Computed values

Formula	Space group	Method	Remark	Result
Be3As2	P42/nmc	r2SCAN meta-GGA	-	density 3.97 g/cm³; cohesive energy 3.59 eV/atom
BaThN2	P63/mmc	r2SCAN+rVV10 with independent particles and HSE06's gap, where absorption reaches 1 per μm	by direct transitions alone, 0.31 eV above the indirect gap	photon energy at which absorption reaches 1 per μm 1.54 eV